*N₂O → *N₂ + *O on Ru(0001) predosed with chlorine to 5.9 atoms nm⁻², supercell area of 1.02 nm² | harmonic transition-state theory on optB88-vdW//rev-vdW-DF2 (remark: the same calculation in rev-vdW-DF2 missed its lab check on clean surfaces' barriers; the saddle is mainly another motion than the bond's breaking) | log10 of the forward rate constant in s⁻¹ (200 °C) 4.9 | log10 of the forward rate constant in s⁻¹ (300 °C) 6.1 | log10 of the forward rate constant in s⁻¹ (400 °C) 7.1 | log10 of the backward rate constant in s⁻¹ (300 °C, per site at unit coverages) -20.0 | log10 of the reaction probability per collision from the gas (300 °C, if the layer doesn't block it) -2.7